DFT results

formula, space group, case, theory, calculated minimum direct band gap [eV]
ordered MgTi0.5Hf0.5O3, R3, lattice parameters set to Mg2TiGeO6 values, PBE, 3.932